w-aluminium nitride, silicon–hafnium complex (Si(Al)–Hf(Al)), charge +1, spin 1/2, about C1 symmetry, nucleus: Al with 4 N at 1.86 to 1.89 Å, 3.18 Å from the atom with the most spin
functional: PBEsol on HSE06 geometries
remark: sensitive to the k-mesh
quadrupole coupling eQVzz/h of ²⁷Al: -2.14 MHz
net spin on the atom (in its Voronoi cell): 0.018 electrons